Simulation summary

r2SCAN meta-GGA gives orthorhombic Er2CuGe6 (115) (Amm2, orthorhombic) a surface energy of 1.0 J/m².